DFT results

| Compound | Space group | System | Theory | Remark | Result |
|---|---|---|---|---|---|
| beta-trisilicon tetranitride | P6_3/m | Zn at the Si position | DD-RSH-CAM | further charges may be stable | trap level Et − Ev (-/0) 1.48 eV; trap depth Ec − Et (-/0) 5.43 eV; trap level Et − Ev (2-/-) 2.35 eV; trap depth Ec − Et (2-/-) 4.57 eV |
| Cu2CdGeTe2Se2 | Fmm2 | F on Se's site | r²SCAN+rVV10 with HSE06 band edges | - | trap level Et − Ev (-/+) 0.43 eV; trap depth Ec − Et (-/+) 0.18 eV |
| rhombohedral CdInPSe | R3m | Cr at the In position | HSE06 | - | trap level Et − Ev (0/+) 0.17 eV; trap depth Ec − Et (0/+) 1.19 eV; trap level Et − Ev (-/0) 1.04 eV; trap depth Ec − Et (-/0) 0.32 eV |
| tetragonal AgAl3As2Se2 | P-4m2 | vacant Al site, crystallographic site 2f, (x, y, z) = (0.5, 0.5, 0.26) | r²SCAN with HSE06 band edges | - | trap level Et − Ev (3-/2-) 1.40 eV; trap depth Ec − Et (3-/2-) 0.66 eV |
| Cu2CdSiS4 | Pmn21 | Cu on Cd's site | DD-RSH-CAM | - | trap level Et − Ev (-/0) 1.06 eV; trap depth Ec − Et (-/0) 1.94 eV |
| orthorhombic Mg2InPN4 | Pmn2_1 | Li at the Mg position | HSE06 | further charges may be stable | trap level Et − Ev (-/0) 0.73 eV; trap depth Ec − Et (-/0) 2.48 eV |
| orthorhombic Ba4PtTi2O10 | Cmce | vacant Pt site | r²SCAN with HSE06 band edges | further charges may be stable | trap level Et − Ev (0/2+) 0.58 eV; trap depth Ec − Et (0/2+) 3.12 eV; trap level Et − Ev (3-/0) 0.91 eV; trap depth Ec − Et (3-/0) 2.80 eV; trap level Et − Ev (4-/3-) 1.02 eV; trap depth Ec − Et (4-/3-) 2.69 eV |
| monoclinic gallium sesquioxide | - | Al–S complex (Al_Ga–S_O) | PBE0 | the host may rearrange around Al_Ga–S_O(+4) | trap level Et − Ev (2+/4+) 1.63 eV |
| cubic Mg6SnO8 | Fm-3m | Sn on the Mg site | r²SCAN with HSE06 band edges | further charges may be stable; The perfect crystal gains by a distortion that a defect or a carrier set off in another calculation, so it is probably unstable at 0 K, and these numbers are for the undistorted form | trap level Et − Ev (0/2+) 3.98 eV; trap depth Ec − Et (0/2+) 1.59 eV |
| 2H-copper indium oxide | - | F at the O position | HSE06 | - | trap level Et − Ev (0/+) 1.58 eV; trap depth Ec − Et (0/+) 0.10 eV |
| orthorhombic YMgAlSe4 | Imma | Y on the Mg site | HSE06 | - | trap level Et − Ev (0/+) 1.37 eV; trap depth Ec − Et (0/+) 0.02 eV |
| Li2Ti6O13 | C2/m | Cl on O's site, site 4i at 0.16 0 0.9 | r²SCAN with HSE06 band edges | further charges may be stable | trap level Et − Ev (0/+) 3.88 eV; trap depth Ec − Et (0/+) 0.75 eV |